Simulation summary

Compound & Case & Theory & Remark & Result \\
\hline
a-In–Ga–Zn–O with cation ratio In:Ga:Zn = 10:1:1 & O atom (bonded to 3 In and 1 Ga; 2.75 Å from the defect) at an O vacancy holding one H (charge +1; as H on metal; the missing O was bonded to 2 In, 1 Ga and 1 Zn; nearest metals In at 2.1 Å, Zn at 2.2 Å, In at 2.2 Å, Ga at 2.4 Å and In at 3.6 Å) & LAK on r²SCAN geometries & such values missed their lab check; a learned potential made the glass & nuclear quadrupole coupling constant C_Q of ¹⁷O 2.65 MHz \\
Al$_2$O$_3$(0001) (α phase, clean surface) & surface Al atom (bonded to 3 O, and to N of the adsorbate; 0.3 Å above the adsorbate-free surface's top heavy atom; one of 2 alike) beside intact adsorbed ZrCp(NMe2)3, adsorption density 0.73 nm⁻² & PBEsol ΔSCF on r²SCAN+rVV10 geometries & its lab check passed, but had no case like this; partly dissociated, with a bond stretched by over 18%; at best metastable, as a reacted form is lower & E$_B$(Al 2p3/2) − E$_B$(substrate Al 2p3/2) -0.53 eV \\